Relaxed structures from a DFT study of interstitial Ni at the P core of the Lomer edge dislocation in GaP (F-43m)

They can include metastable forms and reference structures, such as a clean host or a free molecule. Learned potentials proposed many of the starting structures, and made any amorphous part.

The defect in the dipole's cell (Ga280NiP280, charge -1, net moment 1 μB), relaxed in r2SCAN:
561
Lattice="19.1433 -19.3605 -1.9294 19.1434 19.3605 1.9258 0 0 15.4207" pbc="T T T"
P 29.44 -4.643 -0.126
Ga 19.184 -17.304 0.004
P 17.383 -15.866 0.006
P 21.197 -15.921 0.001
Ga 19.664 -11.775 0.001
Ga 23.502 -11.805 -0.001
Ga 15.91 -11.685 0.001
Ga 12.149 -11.523 0.001
P 25.497 -10.457 -0.003
P 21.599 -10.391 -0.002
P 10.212 -10.267 0.001
P 14.079 -10.274 0.001
P 17.821 -10.348 0
Ga 8.302 -6.425 0.001
Ga 12.122 -6.425 0
Ga 15.872 -6.321 0
Ga 19.593 -6.229 -0.001
Ga 23.467 -6.204 -0.007
Ga 27.472 -6.082 -0.033
Ga 31.325 -6.134 0.015
P 10.212 -5.169 0.001
P 6.468 -5.033 0.001
P 13.956 -5.033 0
P 17.654 -4.848 -0.002
P 21.464 -4.832 -0.007
P 25.369 -4.77 -0.019
P 33.387 -4.801 0.009
Ga 8.999 -1.197 0.001
Ga 11.418 -1.197 0.001
Ga 5.337 -0.795 0.002
Ga 15.076 -0.795 0
Ga 1.491 -0.717 0.005
Ga 18.92 -0.714 0
Ga 22.788 -0.665 0
Ga 35.902 -0.671 0.004
Ga 32.001 -0.599 0.004
Ga 26.66 -0.502 0.036
Ga 29.402 -3.284 1.832
P 18.797 -18.652 1.929
Ga 21.405 -14.555 1.928
Ga 17.594 -14.511 1.933
P 23.413 -13.203 1.926
P 19.551 -13.142 1.929
P 15.836 -13.009 1.929
Ga 10.212 -8.976 1.928
Ga 14.071 -8.98 1.928
Ga 17.826 -9.008 1.928
Ga 21.607 -8.999 1.924
Ga 25.502 -9.013 1.918
Ga 29.356 -9.027 1.926
P 8.279 -7.714 1.929
P 12.145 -7.715 1.928
P 15.948 -7.636 1.928
P 19.69 -7.599 1.926
P 23.536 -7.613 1.921
P 27.43 -7.549 1.903
Ga 10.21 -3.889 1.928
Ga 6.582 -3.724 1.929
Ga 13.838 -3.724 1.928
Ga 17.461 -3.489 1.925
Ga 21.28 -3.456 1.92
Ga 25.225 -3.37 1.904
Ga 33.499 -3.389 1.922
P 8.455 -2.436 1.928
P 11.965 -2.436 1.928
P 4.927 -2.134 1.929
P 15.492 -2.133 1.926
P 19.276 -2.067 1.924
P 23.133 -2.033 1.919
P 35.577 -2.039 1.927
P 27.144 -1.927 1.89
P 31.58 -1.942 1.926
Ga 7.866 1.829 1.929
Ga 12.549 1.829 1.928
Ga 3.897 2.011 1.931
Ga 16.516 2.012 1.928
Ga 20.372 2.061 1.929
Ga 24.134 2.145 1.944
Ga 34.551 2.119 1.934
Ga 31.001 2.542 1.914
Ga 27.702 2.562 1.922
P 10.207 2.983 1.928
P 5.998 3.328 1.928
P 14.416 3.328 1.928
P 18.36 3.44 1.928
P 22.164 3.511 1.934
P 25.756 3.763 1.928
P 32.944 3.751 1.927
P 29.358 4.102 1.926
Ga 8.275 7.418 1.928
Ga 12.147 7.415 1.93
Ga 16.066 7.549 1.931
Ga 19.899 7.589 1.93
Ga 23.653 7.683 1.928
Ga 27.418 7.84 1.927
P 10.213 8.88 1.929
P 14.074 8.892 1.933
P 17.966 8.967 1.931
P 21.742 9.016 1.928
P 25.487 9.088 1.927
Ga 23.697 13.04 1.928
Ga 16.13 13.135 1.938
Ga 19.982 13.13 1.93
P 18.113 14.523 1.93
P 21.916 14.512 1.928
P 25.497 -10.454 3.847
Ga 23.457 -6.207 3.847
Ga 27.39 -6.128 3.839
Ga 31.322 -6.134 3.849
P 25.359 -4.769 3.84
P 29.354 -4.658 3.828
Ga 22.827 -0.673 3.848
Ga 26.782 -0.597 3.832
P 24.647 0.787 3.848
Ga 19.176 -17.308 3.857
P 17.371 -15.875 3.858
P 21.191 -15.924 3.855
Ga 19.664 -11.774 3.855
Ga 23.502 -11.804 3.851
Ga 15.909 -11.685 3.857
Ga 12.15 -11.522 3.857
P 21.599 -10.39 3.852
P 10.213 -10.266 3.856
P 14.079 -10.273 3.856
P 17.82 -10.348 3.856
Ga 8.299 -6.424 3.856
Ga 12.122 -6.424 3.855
Ga 15.873 -6.319 3.855
Ga 19.594 -6.227 3.853
P 10.211 -5.168 3.856
P 6.464 -5.032 3.856
P 13.957 -5.033 3.855
P 17.656 -4.847 3.853
P 21.468 -4.831 3.85
P 33.354 -4.781 3.857
Ga 8.999 -1.196 3.856
Ga 11.419 -1.197 3.856
Ga 5.331 -0.796 3.857
Ga 15.086 -0.796 3.854
Ga 1.477 -0.72 3.858
Ga 18.94 -0.718 3.853
Ga 35.878 -0.679 3.856
Ga 31.928 -0.599 3.856
P 7.431 0.511 3.856
P 12.985 0.511 3.855
P 3.528 0.662 3.857
P 16.888 0.663 3.853
P 20.762 0.711 3.852
P 34.055 0.779 3.857
P 28.23 1.278 3.851
P 30.473 1.273 3.852
Ga 10.208 4.451 3.856
Ga 6.158 4.713 3.856
Ga 14.259 4.712 3.856
Ga 18.156 4.806 3.856
Ga 21.962 4.862 3.86
Ga 25.663 5.083 3.854
Ga 33.042 5.072 3.854
Ga 29.356 5.346 3.855
P 8.251 5.969 3.855
P 12.166 5.967 3.856
P 16.15 6.153 3.858
P 20.006 6.224 3.858
P 23.724 6.358 3.855
P 27.425 6.558 3.854
P 31.287 6.557 3.856
Ga 14.081 10.323 3.864
Ga 17.965 10.355 3.859
Ga 21.741 10.356 3.855
Ga 25.497 10.382 3.855
P 16.04 11.733 3.863
P 23.619 11.725 3.855
P 12.162 11.775 3.864
P 19.877 11.761 3.857
Ga 18.287 15.901 3.855
Ga 22.103 15.87 3.855
P 20.287 17.291 3.856
P 18.795 -18.653 5.785
Ga 21.404 -14.555 5.781
Ga 17.592 -14.514 5.782
P 23.412 -13.203 5.778
P 19.549 -13.143 5.781
P 15.835 -13.011 5.785
Ga 10.211 -8.975 5.784
Ga 14.07 -8.979 5.783
Ga 17.825 -9.007 5.782
Ga 21.604 -8.999 5.779
Ga 25.49 -9.025 5.776
P 8.277 -7.714 5.784
P 12.144 -7.714 5.783
P 15.948 -7.635 5.782
P 19.689 -7.598 5.78
P 23.533 -7.613 5.777
P 27.418 -7.564 5.773
Ga 10.209 -3.889 5.783
Ga 6.58 -3.723 5.784
Ga 13.839 -3.724 5.783
Ga 17.464 -3.489 5.781
Ga 21.285 -3.456 5.779
Ga 25.226 -3.38 5.775
Ga 33.482 -3.387 5.787
Ga 29.355 -3.245 5.77
P 8.454 -2.435 5.783
P 11.965 -2.436 5.783
P 4.923 -2.135 5.784
P 15.494 -2.134 5.782
P 19.28 -2.069 5.78
P 23.141 -2.035 5.778
P 35.563 -2.041 5.785
P 27.15 -1.933 5.776
P 31.555 -1.941 5.792
Ga 7.863 1.828 5.783
Ga 12.551 1.828 5.782
Ga 3.892 2.009 5.784
Ga 16.522 2.009 5.781
Ga 20.382 2.057 5.779
Ga 24.165 2.116 5.773
Ga 34.533 2.104 5.787
Ga 31.001 2.548 5.784
Ga 27.7 2.554 5.782
P 10.207 2.981 5.782
P 5.995 3.327 5.783
P 14.419 3.326 5.782
P 18.368 3.436 5.781
P 22.183 3.494 5.778
P 25.759 3.76 5.779
P 32.943 3.752 5.784
P 29.353 4.1 5.783
Ga 8.272 7.418 5.782
Ga 12.145 7.415 5.783
Ga 16.065 7.548 5.785
Ga 19.896 7.593 5.781
Ga 23.654 7.685 5.78
Ga 27.42 7.841 5.782
P 10.209 8.881 5.781
P 14.071 8.892 5.788
P 17.963 8.968 5.786
P 21.741 9.017 5.782
P 25.488 9.089 5.782
Ga 23.692 13.042 5.782
Ga 16.112 13.144 5.786
Ga 19.97 13.132 5.784
P 18.096 14.526 5.784
P 21.907 14.512 5.783
Ga 19.181 -17.304 7.71
P 17.377 -15.869 7.71
P 21.194 -15.922 7.709
Ga 19.662 -11.776 7.708
Ga 23.499 -11.807 7.706
Ga 15.909 -11.685 7.712
Ga 12.148 -11.523 7.711
P 25.494 -10.459 7.705
P 21.597 -10.392 7.706
P 10.211 -10.267 7.711
P 14.078 -10.274 7.71
P 17.82 -10.348 7.709
Ga 8.299 -6.424 7.711
Ga 12.121 -6.424 7.711
Ga 15.872 -6.319 7.71
Ga 19.592 -6.228 7.708
Ga 23.454 -6.21 7.706
Ga 27.384 -6.132 7.706
Ga 31.322 -6.135 7.711
P 10.21 -5.168 7.711
P 6.464 -5.033 7.711
P 13.956 -5.033 7.71
P 17.655 -4.847 7.709
P 21.465 -4.832 7.707
P 25.354 -4.771 7.708
P 33.353 -4.782 7.717
P 29.349 -4.666 7.704
Ga 8.998 -1.196 7.71
Ga 11.418 -1.197 7.71
Ga 5.33 -0.796 7.711
Ga 15.084 -0.796 7.709
Ga 1.475 -0.72 7.713
Ga 18.936 -0.718 7.708
Ga 22.82 -0.671 7.706
Ga 35.875 -0.68 7.715
Ga 26.767 -0.591 7.715
Ga 31.921 -0.604 7.734
P 7.43 0.51 7.711
P 12.984 0.511 7.71
P 3.526 0.662 7.712
P 16.886 0.663 7.709
P 20.757 0.713 7.707
P 24.635 0.795 7.704
P 34.051 0.776 7.718
P 28.224 1.279 7.714
P 30.467 1.27 7.715
Ga 10.206 4.45 7.709
Ga 6.156 4.713 7.71
Ga 14.257 4.711 7.709
Ga 18.154 4.805 7.706
Ga 21.955 4.868 7.693
Ga 25.661 5.086 7.703
Ga 33.041 5.07 7.715
Ga 29.356 5.345 7.711
P 8.249 5.968 7.709
P 12.164 5.966 7.709
P 16.148 6.151 7.709
P 20.001 6.227 7.704
P 23.722 6.36 7.705
P 27.425 6.558 7.708
P 31.287 6.556 7.71
Ga 10.208 10.327 7.708
Ga 14.074 10.33 7.711
Ga 17.96 10.359 7.712
Ga 21.737 10.357 7.709
Ga 25.495 10.383 7.709
P 16.031 11.741 7.714
P 23.616 11.726 7.709
P 12.144 11.791 7.711
P 19.872 11.763 7.711
Ga 18.277 15.901 7.713
Ga 22.098 15.871 7.711
P 20.28 17.29 7.712
P 18.811 -18.648 9.639
Ga 21.405 -14.555 9.636
Ga 17.593 -14.511 9.638
P 23.412 -13.203 9.635
P 19.551 -13.142 9.637
P 15.835 -13.01 9.639
Ga 10.211 -8.977 9.638
Ga 14.069 -8.98 9.638
Ga 17.824 -9.008 9.637
Ga 21.602 -9.002 9.634
Ga 25.493 -9.025 9.633
P 8.278 -7.715 9.638
P 12.143 -7.715 9.638
P 15.947 -7.636 9.637
P 19.688 -7.6 9.635
P 23.531 -7.618 9.632
P 27.42 -7.567 9.635
Ga 10.208 -3.889 9.638
Ga 6.581 -3.724 9.638
Ga 13.836 -3.725 9.637
Ga 17.456 -3.49 9.636
Ga 21.27 -3.458 9.637
Ga 25.206 -3.37 9.64
P 8.453 -2.436 9.637
P 11.963 -2.436 9.638
P 4.926 -2.134 9.639
P 15.489 -2.133 9.637
P 19.269 -2.067 9.637
P 23.118 -2.031 9.637
P 35.574 -2.04 9.644
Ga 7.864 1.829 9.637
Ga 12.545 1.829 9.636
Ga 3.895 2.01 9.638
Ga 16.511 2.012 9.634
Ga 20.363 2.063 9.628
Ga 34.545 2.112 9.643
Ga 24.109 2.171 9.589
Ga 27.693 2.567 9.641
P 10.205 2.983 9.637
P 5.996 3.328 9.637
P 14.413 3.328 9.636
P 18.354 3.441 9.635
P 22.146 3.524 9.619
P 32.939 3.746 9.642
P 25.749 3.768 9.629
P 29.357 4.099 9.641
Ga 8.271 7.416 9.636
Ga 12.145 7.413 9.636
Ga 16.064 7.548 9.635
Ga 19.898 7.589 9.634
Ga 23.651 7.683 9.633
Ga 27.416 7.84 9.636
P 10.209 8.879 9.636
P 14.07 8.892 9.634
P 17.964 8.967 9.637
P 21.74 9.016 9.635
P 25.486 9.088 9.636
Ga 23.691 13.042 9.637
Ga 16.111 13.143 9.643
Ga 19.969 13.132 9.639
P 18.095 14.526 9.641
P 21.907 14.512 9.638
Ga 33.496 -3.391 9.654
Ga 29.395 -3.294 9.7
P 31.571 -1.952 9.669
P 27.104 -1.91 9.669
Ga 30.996 2.534 9.656
Ga 26.525 -0.445 11.5
P 24.498 0.882 11.525
Ga 19.184 -17.303 11.567
P 17.382 -15.866 11.568
P 21.197 -15.921 11.565
Ga 19.664 -11.775 11.565
Ga 23.502 -11.805 11.563
Ga 15.91 -11.685 11.566
Ga 12.149 -11.522 11.566
P 25.497 -10.457 11.562
P 21.598 -10.391 11.563
P 10.211 -10.268 11.566
P 14.079 -10.273 11.566
P 17.821 -10.348 11.565
Ga 8.3 -6.425 11.566
Ga 12.121 -6.425 11.565
Ga 15.87 -6.321 11.564
Ga 19.59 -6.23 11.562
Ga 23.456 -6.212 11.559
Ga 31.349 -6.162 11.568
Ga 27.426 -6.127 11.572
P 10.21 -5.169 11.566
P 6.467 -5.033 11.566
P 13.954 -5.033 11.565
P 17.651 -4.848 11.564
P 21.459 -4.833 11.564
P 25.354 -4.777 11.561
P 33.383 -4.792 11.579
P 29.403 -4.715 11.636
Ga 8.997 -1.197 11.565
Ga 11.415 -1.198 11.565
Ga 5.336 -0.795 11.566
Ga 15.071 -0.795 11.564
Ga 1.488 -0.717 11.567
Ga 18.907 -0.714 11.561
Ga 22.756 -0.665 11.554
Ga 35.898 -0.67 11.566
Ga 31.976 -0.625 11.622
P 7.433 0.512 11.566
P 12.976 0.513 11.565
P 3.534 0.664 11.567
P 16.868 0.668 11.563
P 20.719 0.723 11.56
P 34.078 0.792 11.57
P 30.454 1.231 11.574
P 28.194 1.277 11.565
Ga 10.206 4.451 11.564
Ga 6.157 4.713 11.565
Ga 14.256 4.712 11.564
Ga 18.15 4.807 11.563
Ga 21.956 4.867 11.56
Ga 25.655 5.084 11.561
Ga 33.041 5.07 11.568
Ga 29.353 5.349 11.566
P 8.25 5.969 11.564
P 12.165 5.967 11.564
P 16.146 6.154 11.564
P 20 6.226 11.563
P 23.719 6.361 11.563
P 27.42 6.557 11.564
P 31.286 6.556 11.565
Ga 10.212 10.327 11.564
Ga 14.083 10.321 11.561
Ga 17.965 10.354 11.565
Ga 21.74 10.355 11.564
Ga 25.495 10.381 11.564
P 16.039 11.734 11.566
P 23.618 11.725 11.564
P 12.161 11.775 11.56
P 19.876 11.76 11.565
Ga 18.285 15.901 11.571
Ga 22.102 15.87 11.566
P 20.286 17.29 11.567
Ga 28.947 -2 12.478
Ni 30.152 -3.624 13.444
P 18.814 -18.647 13.497
Ga 21.407 -14.554 13.493
Ga 17.594 -14.51 13.496
P 23.414 -13.202 13.491
P 19.552 -13.142 13.494
P 15.835 -13.01 13.493
Ga 10.212 -8.977 13.493
Ga 14.07 -8.98 13.494
Ga 17.826 -9.007 13.493
Ga 21.606 -9 13.491
Ga 25.499 -9.022 13.492
P 8.279 -7.715 13.494
P 12.144 -7.715 13.493
P 15.948 -7.636 13.493
P 19.69 -7.599 13.491
P 23.536 -7.616 13.489
P 27.429 -7.572 13.492
Ga 10.208 -3.89 13.493
Ga 6.587 -3.726 13.494
Ga 13.83 -3.726 13.493
Ga 17.438 -3.491 13.492
Ga 21.223 -3.456 13.489
Ga 25.089 -3.383 13.479
Ga 33.604 -3.394 13.514
P 8.456 -2.435 13.494
P 11.96 -2.435 13.493
P 4.937 -2.132 13.495
P 15.478 -2.131 13.492
P 19.239 -2.062 13.49
P 23.049 -2.024 13.485
P 31.718 -1.985 13.549
P 35.641 -2.035 13.495
P 26.745 -1.717 13.462
Ga 7.866 1.83 13.493
Ga 12.545 1.83 13.493
Ga 3.898 2.011 13.495
Ga 16.51 2.013 13.493
Ga 20.361 2.065 13.493
Ga 34.551 2.12 13.495
Ga 24.121 2.161 13.501
Ga 30.991 2.535 13.488
Ga 27.694 2.564 13.489
P 10.206 2.984 13.493
P 5.998 3.329 13.493
P 14.412 3.329 13.493
P 18.353 3.443 13.493
P 22.152 3.517 13.494
P 32.937 3.744 13.493
P 25.751 3.767 13.491
P 29.354 4.102 13.491
Ga 8.274 7.417 13.492
Ga 12.147 7.415 13.492
Ga 16.064 7.55 13.493
Ga 19.897 7.589 13.493
Ga 23.651 7.683 13.492
Ga 27.416 7.839 13.491
P 10.212 8.879 13.492
P 14.073 8.894 13.493
P 17.965 8.967 13.494
P 21.741 9.016 13.492
P 25.486 9.088 13.492
Ga 23.696 13.04 13.492
Ga 16.127 13.138 13.495
Ga 19.98 13.129 13.493
P 18.111 14.523 13.497
P 21.915 14.512 13.494
P 7.434 0.512 15.422
P 12.98 0.513 15.421
P 3.536 0.665 15.423
P 16.875 0.667 15.42
P 20.737 0.72 15.419
P 24.572 0.838 15.439
P 34.09 0.8 15.431
P 30.473 1.245 15.415
P 28.222 1.282 15.415
Ga 10.208 4.452 15.421
Ga 6.159 4.714 15.421
Ga 14.256 4.713 15.422
Ga 18.151 4.808 15.422
Ga 21.957 4.866 15.425
Ga 25.658 5.084 15.421
Ga 33.042 5.07 15.418
Ga 29.354 5.348 15.419
P 8.251 5.97 15.421
P 12.165 5.969 15.421
P 16.147 6.155 15.422
P 20.002 6.226 15.423
P 23.72 6.36 15.42
P 27.422 6.558 15.42
P 31.286 6.556 15.42
Ga 10.222 10.327 15.42
Ga 14.083 10.323 15.425
Ga 17.966 10.355 15.423
Ga 21.741 10.355 15.421
Ga 25.497 10.381 15.42
P 16.042 11.735 15.425
P 23.619 11.725 15.42
P 12.168 11.772 15.434
P 19.879 11.761 15.422
Ga 18.329 15.898 15.424
Ga 22.12 15.869 15.421
P 20.313 17.293 15.422
